First-principles data

In-Ga-Zn oxide (amorphous, 1:1:4 metal atomic ratio), O atom (bonded to 2 In and 1 Zn at 1.94 to 2.13 Å), non-defective cell, melt-quench realization 4 / HSE06 on r2SCAN geometries (remark: such values missed their lab check; a learned potential made the glass) / ¹⁷O QCC (C_Q): 4.79 MHz
melt-quenched amorphous InGaZnO4 (quench rate 3 K/ps), O atom (bonded to 2 In and 2 Zn; 2.46 Å from the defect) at an O vacancy holding two H (charge 0; as two H on metals; the missing O was bonded to 2 In and 1 Zn; nearest metals In at 2.0 Å, In at 2.1 Å, Zn at 2.2 Å, Ga at 2.9 Å and Zn at 3.3 Å) / HSE06 on r2SCAN geometries (remark: such values missed their lab check; a learned potential made the glass) / ¹⁷O QCC (C_Q): -4.26 MHz
amorphous In-Ga-Zn oxide (In:Ga:Zn = 1:1:2), O atom (bonded to 1 In, 1 Ga and 1 Zn; 3.51 Å from the defect) at interstitial H (charge +1; as a hydroxyl; nearest metals Ga at 2.4 Å, Ga at 2.6 Å, In at 2.8 Å, Zn at 3.1 Å and In at 3.3 Å) / LAK on r2SCAN geometries (remark: such values missed their lab check; a learned potential made the glass) / ¹⁷O QCC (C_Q): 5.17 MHz
In-Ga-Zn oxide (amorphous, 2:1:3 metal atomic ratio), O atom (bonded to 2 In, 1 Ga and 1 Zn; 2.62 Å from the defect) at interstitial H (charge +1; as a hydroxyl; nearest metals Ga at 2.4 Å, In at 2.6 Å, In at 2.7 Å, In at 2.8 Å and In at 3.1 Å) / LAK on r2SCAN geometries (remark: such values missed their lab check; a learned potential made the glass) / ¹⁷O QCC (C_Q): -2.70 MHz
In-Ga-Zn oxide (amorphous, 3:1:2 metal atomic ratio), O atom (bonded to 3 In and 1 Ga at 1.99 to 2.36 Å), non-defective cell, melt-quench realization 6 / LAK on r2SCAN geometries (remark: such values missed their lab check; a learned potential made the glass) / ¹⁷O QCC (C_Q): -3.14 MHz
amorphous indium-zinc oxide (1:3 In:Zn), O atom (bonded to 3 In and 1 Zn; 2.71 Å from the defect) at interstitial H (charge -1; as H on metal; nearest metals Zn at 1.6 Å, Zn at 1.7 Å, In at 2.7 Å, Zn at 2.7 Å and In at 2.8 Å) / r2SCAN (remark: such values missed their lab check; a learned potential made the glass; usually not the lowest form at this charge) / ¹⁷O QCC (C_Q): 2.90 MHz / EFG tensor asymmetry: 0.14
amorphous gallium-zinc oxide (5:1 Ga:Zn), O atom (bonded to 3 Ga; 3.33 Å from the defect) at interstitial H (charge -1; as H on metal; nearest metals Zn at 1.7 Å, Ga at 1.7 Å, Zn at 3.1 Å, Ga at 3.2 Å and Zn at 3.2 Å) / HSE06 on r2SCAN geometries (remark: such values missed their lab check; a learned potential made the glass; usually not the lowest form at this charge; includes a lasting rearrangement of the glass) / ¹⁷O QCC (C_Q): 6.37 MHz
In-Ga-Zn oxide (amorphous, 4:1:1 metal atomic ratio), O atom (bonded to 3 In and 1 Ga; 3.19 Å from the defect) at an O vacancy (charge +2; the missing O was bonded to 2 In, 1 Ga and 1 Zn; nearest metals Ga at 2.3 Å, In at 2.3 Å, In at 2.5 Å, Zn at 2.7 Å and In at 3.6 Å) / LAK on r2SCAN geometries (remark: such values missed their lab check; a learned potential made the glass; includes a lasting rearrangement of the glass) / ¹⁷O QCC (C_Q): 3.65 MHz